SiI3N(CH3)2 on Si-terminated TiSi(210) (b < c < a setting) was studied in r2SCAN+rVV10//rev-vdW-DF2 (remark: the same calculation in rev-vdW-DF2 missed its lab check on binding energies), where its Gibbs adsorption energy within the harmonic approximation at 200 °C and 10 Pa equals 0.12 eV, its Gibbs adsorption energy within the harmonic approximation at 300 °C and 10 Pa equals 0.42 eV and its Gibbs adsorption energy within the harmonic approximation at 400 °C and 10 Pa equals 0.70 eV.
Mg on W's site in WO3 in P21/c was studied in DD-RSH-CAM (remark: a charge may not be stable), where its donor level (0/+) above E_v equals 1.89 eV, its donor ionization energy (0/+) equals 1.98 eV, its acceptor ionization energy (-/0) equals 2.11 eV and its acceptor level (-/0) below E_c equals 1.76 eV.
Within transition-state theory on optB88-vdW//r2SCAN+rVV10, the reaction Ru(EtCp)(NC4H4) → C11H12NRu* + H* (by C-H scission; Ru(EtCp)(NC4H4) = (ethylcyclopentadienyl)(pyrrolyl)ruthenium) on clean C54-TiSi2(001) (A = 1.57 nm², P = 10 Pa) (remark: r2SCAN+rVV10 missed its lab check on sticking probabilities; assumes that the H is carried off; its electronic state is in doubt; other bonds change too; the adsorbed molecule has a nearly broken bond; the slab has a lower form) is found to have a log10(net TOF / s⁻¹) at 150 °C, without competing reactions of 2.4, a log10(net TOF / s⁻¹) at 250 °C, without competing reactions of 4.0, a log10(net TOF / s⁻¹) at 350 °C, without competing reactions of 4.1 and a log10(net TOF / s⁻¹) at 450 °C, without competing reactions of 4.1.
Within r2SCAN on HSE06 geometries, a Co substitutional on Ga in ZnGaInO4 in P2/m, monoclinic (Ga and Zn ordered in rows, charge +1, spin 3/2, about Cs symmetry, nucleus: O with 1 Co at 1.86 Å, 2 Zn at 2.01 Å and 1 Ga at 2.16 Å, 1.86 Å from the atom with the most spin) (remark: the ground state is unsure; in a test radical the isotropic part was over 25% off the all-electron value) is found to have an isotropic hyperfine parameter a for ¹⁷O of -19.6 MHz and a uniaxial hyperfine constant b of the oxygen-17 nucleus (A∥ = a + 2b) of 5.08 MHz.
Within ωB97M-V//ωB97X-D3(BJ), the gas-phase dissociation SiH(NHtBu)⁻ → SiH + NHtBu⁻ (remark: not checked against measurements; more diffuse functions might bind the anion more; the ion is at best metastable) is found to have a dissociation energy at 0 K of 3.55 eV.
Within LDA on r2SCAN+rVV10 geometries, a wurtzite Ga0.67Sc0.33N(0001) film sandwiched between Ti-terminated TiN(111) electrodes under short-circuit conditions (thickness: 8 cation planes, alloy ordering: zigzag chains of the minority cation, electrodes: B1 TiN strained to the film, domain state: single) (remark: not checked against measurements; an interface reacted) is found to have an out-of-plane E-field in the film (negative if depolarizing) of -3.8 MV/cm.
The 13 O atoms (those within 4 Å of the defect) at an O vacancy holding one H (charge +1; as H on metal; the missing O was bonded to 2 In and 1 Zn; nearest metals In at 1.9 Å, Zn at 2.3 Å, In at 2.6 Å, Ga at 2.9 Å and Ga at 3.3 Å) in amorphous indium gallium zinc oxide with an atomic ratio of In:Ga:Zn = 3:2:1 was studied in DFT (r2SCAN) (remark: not checked against measurements; a learned potential made the glass; includes a lasting rearrangement of the glass; without the cell's charged background, about 0.2 eV higher per unit of positive charge), where its average O 1s XPS binding-energy shift (initial-state approximation, referenced to the same atoms without the defect) equals 0.35 eV.
The reaction O-H* + Hf(NO3)4 → O-Hf(NO3)3* + HNO3 on amorphous TiO2 with 4.1 OH/nm² (A = 1.46 nm², P = 10 Pa) was studied in transition-state theory on ωB97M-V//r2SCAN+rVV10 (remark: r2SCAN+rVV10 missed its lab check on sticking probabilities; one patch of a glass that a learned potential made), where its Arrhenius activation energy at 250 °C, relative to the adsorbed state equals 0.82 eV, its base-10 logarithm of the unimolecular rate constant from the adsorbed state in s⁻¹ at 250 °C equals 5.6, its log10(k_rev/s⁻¹) at 250 °C equals 12.2 and its log10 of the reactive uptake coefficient at 250 °C equals -0.4.